{"compound": "RbPbGeO3F", "space_group": "P-6m2, no. 187", "method": "DFT (r2SCAN)", "ΔHf [eV/atom]": -1.7}
{"compound": "Cu3AsSSe3", "space_group": "Cm, no. 8", "method": "DFT (PBEsol)", "ΔHf [eV/atom]": -0.2}
{"compound": "Nb3TiSi2Sn2", "space_group": "P-6m2", "method": "PET-OMat-S (machine-learned potential)", "ΔHf [eV/atom]": -0.3}
{"compound": "SiTe2", "space_group": "Pa-3, no. 205", "method": "BEEF-vdW", "ΔHf [eV/atom]": 0.3}
{"compound": "YScGa6", "space_group": "P4/mmm, no. 123", "method": "DFT-LDA", "remark": "doubtful: it includes the strain energy of another functional's geometry", "ΔHf [eV/atom]": -0.6}
{"compound": "Cr8Ir", "space_group": "I4/mmm, no. 139", "method": "rSCAN", "remark": "doubtful: it includes the strain energy of another functional's geometry", "ΔHf [eV/atom]": 0.2}
{"compound": "WC-type ZrSe", "space_group": "P-6m2", "method": "DFT (r2SCAN)", "ΔHf [eV/atom]": -1.6}
{"compound": "CrIr7", "space_group": "Fm-3m, no. 225", "method": "PET-OMat-S (machine-learned potential)", "ΔHf [eV/atom]": -0.1}
{"compound": "Ir3Rh2", "space_group": "I4/mmm", "method": "PET-OMat-S (machine-learned potential)", "ΔHf [eV/atom]": 0.0}
{"compound": "Y4CoCuS2", "space_group": "Amm2, no. 38", "method": "hybrid DFT (HSE06)", "remark": "doubtful: it includes the strain energy of another functional's geometry", "ΔHf [eV/atom]": -1.1}
{"compound": "Sc4Ag2InAl", "space_group": "R-3m, no. 166", "method": "DFT (PBEsol)", "ΔHf [eV/atom]": -0.4}
{"compound": "Hg2CaGe", "space_group": "Fm-3m, no. 225", "method": "DFT (r2SCAN)", "ΔHf [eV/atom]": -0.3}